Computed values

[r²SCAN molecular dynamics] initially adsorbate-free Mo(110) slab with N added at an areal density of 1.2 nm⁻², recoil ejection of MoN from the surface, outward-normal kick to the whole MoN group incl. shared ligands, 10 Mo-Mo and 3 N-Mo bonds to the surface, Mo 1.10 Å below the highest atom, 0.84 nm² cell, 0 K, single trajectory at 9.319 eV recoil: potential energy change at 147.86 fs = 7.99 eV, potential energy change at 201.01 fs = 8.18 eV, potential energy change at 228.41 fs = 7.98 eV
[GGA-PBEsol] polar orthorhombic Hf0.5Zr0.5O2 doped with 3.12% Sr (cation-site basis) with both compensating (1.56%) and uncompensated (1.56%) vacancies on the O sites, fully relaxed Zr16Hf15SrO62 supercell, one special quasi-random structure (remark: not checked against measurements): direction-averaged clamped-strain static permittivity = 25.6, average high-frequency dielectric constant ε_∞ = 5.49, static dielectric constant for E ∥ a (long axis), clamped cell = 23.3, ε_b at fixed strain (static) = 27.3, low-frequency dielectric constant along [001], the polar axis, at constant strain = 26.3
[r²SCAN on HSE06 geometries] MgO, vacancy–Na complex (VO–NaMg), charge 0, spin 1/2, about C4v symmetry, nucleus: Mg with 5 O at 2.03 to 2.09 Å, with the most spin: e²qQ/h for ²⁵Mg = 4.77 MHz, local spin population from Voronoi analysis = 0.154 electrons
[GGA-PBEsol] diffusion of the Ru self-interstitial along the coincidence interface of RuAl(110) with Ti-terminated TiN(111), 13:21 coincidence cell, rotation angle 11.3°, TiN strained by 1.7% and -1.2% (remark: the same calculation in r2SCAN missed its lab check; an idealized interface): segregation energy of the defect from the RuAl lattice interior (negative = trapped at the boundary) = -2.03 eV
[LAK with a full core hole on r²SCAN geometries] amorphous ternary oxide containing indium and zinc in a mole ratio of 2 to 1, mean spectrum of 8 random O atoms, quenched sample no. 5, free of defects, convolved with a 1 eV broadening function, energies calibrated on the observed peak of ZnO (remark: not checked against measurements; a learned potential made the glass): O K-edge peak absorption cross section (single peak) = 0.85 Mb
[PBEsol ΔSCF on r²SCAN geometries] zinc-blende CdTe (F-43m), Br on Te's site, charge +1, atom: Cd with 3 Te at 2.80 Å and 1 Br at 3.02 Å, 3.0 Å from the defect (remark: such values missed their lab check, which had only other elements): Cd 3d BE shift vs. pristine crystal = 0.50 eV
[PBE0-D3(BJ)/SMD//B3LYP-D4 with no outer waters] the aqueous half-reaction [WO2F2(OH)(H2O)]⁻ + H⁺ + e⁻ ⇌ [WOF2(OH)2]⁻ + H2O (remark: the same calculation in ωB97M-V/SMD missed its lab check; the method's mean absolute error on like measurements is 0.38 V): E⁰ vs. standard hydrogen electrode = -0.49 V
[r2SCAN meta-GGA] Si (Fd-3m), Tl on Si's site at the 30° Shockley partial, Burgers vector 1/6⟨112⟩, line along ⟨110⟩, glide plane (111), core structure: glide set, with its core atoms paired along the line, one defect per 15.4 Å of line (remark: not checked against measurements): core-site defect level (0/-1) above bulk E_v = 0.32 eV, (0/-1) transition level above the bulk valence band maximum for the defect in bulk material = 0.11 eV